* free-standing ($\bar{1}$11) slab of monoclinic (P21/c) ZrO$_2$ with 6 cation layers, Zr-site Dy doping in the outermost metal layer, 2 Dy and 1 vacant O site per 44 Å² of film, uncapped: one-shot HSE06 on r2SCAN+rVV10 orbitals and geometries (remark: not checked against measurements) solution energy per Dy, taking up bixbyite Dy$_2$O$_3$ and giving off monoclinic ZrO$_2$ -0.299 eV per Dy